Simulation summary

[rev-vdW-DF2] CCHCHCHC on O-precovered Ru(0001) (9.8 O/nm²), 1.02 nm² cell: smallest bond length between C of the adsorbate and Ru of the surface = 1.98 Å, longest C-C bond length in the adsorbate = 1.41 Å, maximum C-H bond length within the adsorbate = 1.10 Å